DFT results

first transition state in the aqueous cleavage of the Si-C bond of Si(OH)3-CF3 (a cluster model of a low-k film, as made or after a plasma) by acid hydrolysis with H3O⁺, 3 further explicit waters, etchant at 1 mol/L, associative path; at this point: Si-O forms and H transfer by ωB97M-V/SMD//B3LYP-D4 -> Wiberg index of the scissile Si–C bond to the leaving group 0.66, intrinsic atomic orbital partial charge on the central silicon atom 1.76 e, q_IAO(leaving C) 0.57 e, Wiberg index of the developing Si···O bond 0.35
the first transition state in the aqueous cleavage of the Si-C bond of SiF3-CH2NH2 (a cluster model of a low-k film, as made or after a plasma) by acid hydrolysis with H3O⁺, 3 further explicit waters, etchant at 1 mol/L, associative path; at this point: 2 Si-O bonds form by ωB97M-V/SMD//B3LYP-D4 -> Wiberg index of the scissile Si–C bond to the leaving group 0.75, intrinsic atomic orbital partial charge on the central silicon atom 1.93 e, q_IAO(leaving C) -0.57 e
first transition state in the aqueous cleavage of the Si-C bond of Si(OH)3-CH3 (a cluster model of a low-k organosilicate) by F⁻, 6 further explicit waters, etchant at 1 mol/L, associative path; at this point: Si-F forms by ωB97M-V/SMD//B3LYP-D4 -> Wiberg index of the scissile Si–C bond to the leaving group 0.79, intrinsic atomic orbital partial charge on the central silicon atom 1.80 e, q_IAO(leaving C) -0.92 e, Wiberg index of the developing Si···F bond 0.21